First-principles data

crystal & case & functional & remark & Ru 3d5/2 BE shift from the substrate signal [eV] \\
\hline
bare RuAl(110) & surface Ru atom (bonded to 6 Al and 4 Ru, and to Cl of the adsorbate; 0.1 Å above the adsorbate-free surface's top heavy atom; one of 3 alike) beside reacted TaCl5 (split into Cl4Ta (on Al and Ru) and Cl (on Al and Ru)), coverage 1.00 per nm² & PBEsol ΔSCF on r2SCAN+rVV10 geometries & its lab check passed, but had no case like this; other products may be lower & 0.03 \\